We ran r2SCAN+D3(BJ)+SOC on tetragonal Nb2Ru3Al (P4/mmm) and found that its atomic volume is 14.8 Å3/atom.

When monoclinic TiPt3Se8 (P2/m) is calculated with rev-vdW-DF2, the atomic volume is 21.3 Å3/atom.

When KInI3 (R3) is calculated with PET-OMAD-S+D3(BJ) (machine-learned potential), the atomic volume is 39.5 Å3/atom.

When tetragonal Sc5Pd4Zn (P4/mmm) is calculated with GGA-PBEsol, the atomic volume is 17.5 Å3/atom.